Task: estimate the r2SCAN result for BaCaSn (P-62m, hexagonal).
Answer: interband contribution to ε2 at 3 eV 9.8 and interband contribution to ε2 at 5 eV 5.8

Q: What does r2SCAN give for Rb4NaCd3F12 (Im-3m, cubic)?
A: The interband contribution to ε2 at 0.5 eV is 0.83, the interband contribution to ε2 at 0.75 eV is 0.23, the interband contribution to ε2 at 1 eV is 0.49, the interband contribution to ε2 at 1.25 eV is 0.96, the interband contribution to ε2 at 1.5 eV is 0.72 and the interband contribution to ε2 at 2 eV is 0.79.

Task: estimate the r2SCAN result for Sc2PtCu (Fm-3m, cubic).
Answer: interband contribution to ε2 at 3 eV 4.3 and interband contribution to ε2 at 5 eV 11

Task: estimate the r2SCAN result for Hf4Ge2CN (P-3m1, trigonal).
Answer: interband contribution to ε2 at 3 eV 15 and interband contribution to ε2 at 5 eV 7.8

Task: estimate the r2SCAN result for Hf4TiRu5 (P4/mmm, tetragonal).
Answer: interband contribution to ε2 at 3 eV 20 and interband contribution to ε2 at 5 eV 15

Task: estimate the r2SCAN result for NiS (P6_3/m, hexagonal).
Answer: interband contribution to ε2 at 3 eV 4.5 and interband contribution to ε2 at 5 eV 1.7

Task: estimate the r2SCAN result for Fe5ZnAl2 (I4/mmm, tetragonal).
Answer: interband contribution to ε2 at 3 eV 12 and interband contribution to ε2 at 5 eV 6.0

Q: What does r2SCAN give for BaCa2Au6 (Immm, orthorhombic)?
A: The interband contribution to ε2 at 3 eV is 8.2 and the interband contribution to ε2 at 5 eV is 5.8.

Q: What does r2SCAN give for MgTi3 (P-6m2, hexagonal)?
A: The interband contribution to ε2 at 0.5 eV is 53, the interband contribution to ε2 at 0.75 eV is 57, the interband contribution to ε2 at 1 eV is 51, the interband contribution to ε2 at 1.25 eV is 39, the interband contribution to ε2 at 1.5 eV is 32 and the interband contribution to ε2 at 2 eV is 19.

Task: estimate the r2SCAN result for BaRh5Sb3 (Cmcm, orthorhombic).
Answer: interband contribution to ε2 at 3 eV 9.2 and interband contribution to ε2 at 5 eV 6.0

Task: estimate the r2SCAN result for Mo3OsBe8 (P3m1, trigonal).
Answer: interband contribution to ε2 at 0.5 eV 68, interband contribution to ε2 at 0.75 eV 56, interband contribution to ε2 at 1 eV 42, interband contribution to ε2 at 1.25 eV 39, interband contribution to ε2 at 1.5 eV 27 and interband contribution to ε2 at 2 eV 27

Q: What does r2SCAN give for Zr5Al4 (P63/mcm)?
A: The interband contribution to ε2 at 0.5 eV is 73, the interband contribution to ε2 at 0.75 eV is 41, the interband contribution to ε2 at 1 eV is 29, the interband contribution to ε2 at 1.25 eV is 28, the interband contribution to ε2 at 1.5 eV is 24 and the interband contribution to ε2 at 2 eV is 19.

Q: What does r2SCAN+rVV10 give for La2ZnSb4 (P-4m2)?
A: The interband contribution to ε2 at 3 eV is 16 and the interband contribution to ε2 at 5 eV is 8.8.

Q: What does r2SCAN give for CaPd4Al8 (I4/mmm)?
A: The interband contribution to ε2 at 0.5 eV is 63, the interband contribution to ε2 at 0.75 eV is 41, the interband contribution to ε2 at 1 eV is 35, the interband contribution to ε2 at 1.25 eV is 37, the interband contribution to ε2 at 1.5 eV is 28 and the interband contribution to ε2 at 2 eV is 14.

Q: What does r2SCAN give for LaYNi4In2 (Pmm2, orthorhombic)?
A: The interband contribution to ε2 at 0.5 eV is 75, the interband contribution to ε2 at 0.75 eV is 61, the interband contribution to ε2 at 1 eV is 38, the interband contribution to ε2 at 1.25 eV is 32, the interband contribution to ε2 at 1.5 eV is 25 and the interband contribution to ε2 at 2 eV is 17.

Q: What does r2SCAN give for LaMnNiSi2 (I-4m2, tetragonal)?
A: The interband contribution to ε2 at 3 eV is 13 and the interband contribution to ε2 at 5 eV is 9.4.

Task: estimate the r2SCAN result for Hf6CuSn2 (P-62m, hexagonal).
Answer: interband contribution to ε2 at 3 eV 11 and interband contribution to ε2 at 5 eV 9.3

Q: What does r2SCAN give for Dy2PtAl6Si4 (R-3m, rhombohedral)?
A: The interband contribution to ε2 at 0.5 eV is 15, the interband contribution to ε2 at 0.75 eV is 16, the interband contribution to ε2 at 1 eV is 21, the interband contribution to ε2 at 1.25 eV is 18, the interband contribution to ε2 at 1.5 eV is 17 and the interband contribution to ε2 at 2 eV is 25.

Task: estimate the r2SCAN result for Ba2MgPt3Sn4 (P-4m2).
Answer: interband contribution to ε2 at 3 eV 7.9 and interband contribution to ε2 at 5 eV 6.9

Task: estimate the r2SCAN result for Ca4Ga2Sn5 (P2/m, monoclinic).
Answer: interband contribution to ε2 at 3 eV 10 and interband contribution to ε2 at 5 eV 5.2

Task: estimate the r2SCAN result for Y2ScCu4Ge2Si2 (Immm, orthorhombic).
Answer: interband contribution to ε2 at 3 eV 16 and interband contribution to ε2 at 5 eV 9.1

Q: What does r2SCAN give for BaIn (I4/mmm, tetragonal)?
A: The interband contribution to ε2 at 3 eV is 10 and the interband contribution to ε2 at 5 eV is 4.7.

Q: What does r2SCAN give for Ta2Nb3 (C2/m, monoclinic)?
A: The interband contribution to ε2 at 3 eV is 19 and the interband contribution to ε2 at 5 eV is 22.

Q: What does r2SCAN give for WPd2Pt3 (P2/m, monoclinic)?
A: The interband contribution to ε2 at 3 eV is 17 and the interband contribution to ε2 at 5 eV is 6.7.